bare Cu(100), HfCl4 adsorbed, 1.01 nm² cell, gas at 10 Pa by transition-state theory on rev-vdW-DF2//r2SCAN+rVV10 (remark: this method missed its lab check on desorption) => common logarithm of the fraction of sites occupied by the intact molecule at equilibrium at 250 °C, disregarding reactions -3.5
bare TiN(100), H2 adsorbed on a full inhibitor layer of acetylacetone (enol) (bound by Hacac → C5H7O2* + ½ H2; 3.4 per nm²), 1.78 nm² cell, gas at 10 Pa by transition-state theory on optB88-vdW//r2SCAN+rVV10 (remark: r2SCAN+rVV10 missed its lab check on layers' densities and losses) => common logarithm of the fraction of sites occupied by the intact molecule at equilibrium at 250 °C, disregarding reactions -8.7
amorphous Al2O3 with 7.2 OH per 100 Å² of surface, Mo(CO)6 adsorbed on a full inhibitor layer of bis(dimethylamino)dimethylsilane (bound by SiMe2(NMe2)2 + H* → SiC4H12N* + C2H7N; 1.8 per nm²), supercell area 1.11 nm², p_gas = 10 Pa by transition-state theory on r2SCAN+rVV10 (remark: not checked against measurements; one patch of a glass that a learned potential made; the slab has a lower form; with estimated vibrations) => common logarithm of the fraction of sites occupied by the intact molecule at equilibrium at 250 °C, disregarding reactions -8.2
non-crystalline Si3N4 with 4.3 surface NH2 and 4.3 surface NH per square nanometer, MoO2Cl2 adsorbed on a full inhibitor layer of dichlorodimethylsilane (bound by SiMe2Cl2 + H* → SiC2H6Cl* + HCl; 2.6 per nm²), supercell area 1.16 nm², p_gas = 10 Pa by transition-state theory on HSE06-D3(BJ)//r2SCAN+rVV10 (remark: not checked against measurements; one patch of a glass that a learned potential made; the slab has a lower form; with estimated vibrations) => common logarithm of the fraction of sites occupied by the intact molecule at equilibrium at 400 °C, disregarding reactions -7.4
amorphous HfO2 with 6.7 OH per 100 Å² of surface, tetrakis(tert-butoxo)hafnium adsorbed on a full inhibitor layer of (dimethylamino)trimethylsilane (bound by SiMe3(NMe2) + H* → SiC3H9* + C2H7N; 2.5 per nm²), supercell area 1.19 nm², p_gas = 10 Pa by transition-state theory on rev-vdW-DF2//r2SCAN+rVV10 (remark: not checked against measurements; crowded by its periodic images; one patch of a glass that a learned potential made; with estimated vibrations) => common logarithm of the fraction of sites occupied by the intact molecule at equilibrium at 250 °C, disregarding reactions -9.9
methylated amorphous SiO2 as a model for SiOCH, with 2.8 Si–CH3 nm⁻² and 1.4 OH nm⁻², (1-ethyl-1,4-cyclohexadiene)(ethylbenzene)ruthenium adsorbed on a full inhibitor layer of (dimethylamino)trimethylsilane (bound by SiMe3(NMe2) + H* → SiC3H9* + C2H7N; 0.7 per nm²), supercell area 1.45 nm², p_gas = 10 Pa by transition-state theory on ωB97M-V//r2SCAN+rVV10 (remark: not checked against measurements; crowded by its periodic images; one patch of a glass that a learned potential made; the slab may have a lower form; with estimated vibrations) => common logarithm of the fraction of sites occupied by the intact molecule at equilibrium at 250 °C, disregarding reactions -7.4
clean Ru(0001) surface, tetrakis(ethylmethylamido)hafnium adsorbed on a full inhibitor layer of 3-hexyne (bound by hexyne → C6H9* + ½ H2; 3.2 per nm²), less one molecule per cell,, supercell area 1.57 nm², p_gas = 10 Pa by transition-state theory on r2SCAN+rVV10 (remark: not checked against measurements; with estimated vibrations) => common logarithm of the fraction of sites occupied by the intact molecule at equilibrium at 250 °C, disregarding reactions -10.1
clean W(110) surface, Mo(CO)6 adsorbed on a full inhibitor layer of isopropanol (bound by iPrOH → C3H7O* + ½ H2; 4.0 per nm²), supercell area 1.48 nm², p_gas = 10 Pa by transition-state theory on r2SCAN+rVV10 (remark: not checked against measurements; it binds more strongly between the inhibitors; with estimated vibrations) => common logarithm of the fraction of sites occupied by the intact molecule at equilibrium at 250 °C, disregarding reactions -9.0
amorphous TiO2 with 4.1 OH per 100 Å² of surface, HfCl4 adsorbed on a full inhibitor layer of bis(dimethylamino)dimethylsilane (bound by SiMe2(NMe2)2 + H* → SiC4H12N* + C2H7N; 2.0 per nm²), supercell area 1.46 nm², p_gas = 10 Pa by transition-state theory on r2SCAN+rVV10 (remark: not checked against measurements; one patch of a glass that a learned potential made; with estimated vibrations) => common logarithm of the fraction of sites occupied by the intact molecule at equilibrium at 250 °C, disregarding reactions -1.4
amorphous WO3 with 4.1 OH per nm² (a model of tungsten's native oxide), bis(ethylcyclopentadienyl)ruthenium adsorbed, 1.46 nm² cell, gas at 10 Pa by transition-state theory on optB88-vdW//r2SCAN+rVV10 (remark: not checked against measurements; one patch of a glass that a learned potential made) => common logarithm of the fraction of sites occupied by the intact molecule at equilibrium at 250 °C, disregarding reactions -2.0
hydroxylated m-ZrO2(-111), bridging OH coverage 4.5 nm⁻², H2 adsorbed on a full inhibitor layer of (dimethylamino)trimethylsilane (bound by SiMe3(NMe2) + H* → SiC3H9* + C2H7N; 3.0 per nm²), supercell area 1.33 nm², p_gas = 10 Pa by transition-state theory on ωB97M-V//r2SCAN+rVV10 (remark: r2SCAN+rVV10 missed its lab check on layers' densities and losses) => common logarithm of the fraction of sites occupied by the intact molecule at equilibrium at 250 °C, disregarding reactions -6.1
clean Co(0001) surface, TiCl4 adsorbed, supercell area 0.84 nm², p_gas = 10 Pa by transition-state theory on optB88-vdW//r2SCAN+rVV10 (remark: not checked against measurements) => common logarithm of the fraction of sites occupied by the intact molecule at equilibrium at 250 °C, disregarding reactions 0.0
model native oxide of Cu: Cu2O(100), bridging OH coverage 5.6 per nm², tricarbonyl(trimethylenemethane)ruthenium adsorbed on a full inhibitor layer of acetic acid (bound by AcOH + OH* → C2H3O2* + H2O; 5.6 per nm²), supercell area 1.43 nm², p_gas = 10 Pa by transition-state theory on optB88-vdW//r2SCAN+rVV10 (remark: not checked against measurements; with estimated vibrations) => common logarithm of the fraction of sites occupied by the intact molecule at equilibrium at 250 °C, disregarding reactions -9.0
clean Mo(110) surface, MoOCl4 adsorbed on a full inhibitor layer of butylphosphonic acid (bound by BuPO3H2 → PC4H10O3* + ½ H2; 5.9 per nm²), supercell area 1.54 nm², p_gas = 10 Pa by transition-state theory on optB88-vdW//r2SCAN+rVV10 (remark: not checked against measurements; each molecule is taken to wait as the bound ion; the adsorbed precursor is ionized, so this holds only at about one per cell; with estimated vibrations) => common logarithm of the fraction of sites occupied by the intact molecule at equilibrium at 400 °C, disregarding reactions -0.2